rVV10 gives PbBrI (space group R3̄m, No. 166) (-2% biaxial strain in the (0001) plane) (remark: without LO-TO splitting) a highest Γ-point phonon frequency of 136 1/cm.
rVV10 predicts that ordered TiS₀.₇₅Se₀.₇₅Te₀.₅ (space group P3m1, No. 156) (remark: without LO-TO splitting) has a highest Γ-point phonon frequency of 338 1/cm.
HSE06+D3 predicts that ZrAs₂O₆F₂ (space group P3̄m1, No. 164) (at 4 GPa) (remark: without LO-TO splitting) has a highest Γ-point phonon frequency of 1058 1/cm.
CHGNet 0.3.0+D3(BJ) (machine-learned potential) gives ordered NbOI₀.₅Br₁.₅ (space group P1, No. 1) (+3% uniaxial strain along [010]) (remark: doubtful: it relaxed to a cell whose proportions differ from the given one's by over 8%; without LO-TO splitting) a highest Γ-point phonon frequency of 444 1/cm.
DFT (PBEsol) predicts that Cu₂CdSiSeTe₃ (space group Cm, No. 8) (-1% uniaxial strain along [100]) (remark: without LO-TO splitting) has a highest Γ-point phonon frequency of 366 1/cm.
DFT-LDA predicts that RbSnAs (space group P3m1) (remark: without LO-TO splitting) has a highest Γ-point phonon frequency of 213 1/cm.
HISS gives TiNbGaAl (space group Pmmm, No. 47) (remark: without LO-TO splitting) a highest Γ-point phonon frequency of 340 1/cm.
DFT (PBEsol) predicts that V₂Mn₃Si (space group R3̄m, No. 166) (remark: without LO-TO splitting) has a highest Γ-point phonon frequency of 584 1/cm.